otherwise H-terminated Si(001)-(2×1), reaction Ge2H6(g) → GeH3* + GeH3* (dissociative adsorption) at neighbouring atoms of two dimers in one row (bare Si and bare Si), 2.36 nm² supercell
functional: HSE06-D3(BJ)//r2SCAN+rVV10
remark: not checked against measurements
adsorption energy prior to reaction, negative for binding: -0.65 eV
reaction energy with the separated reactants as the zero of energy, to the product: -2.98 eV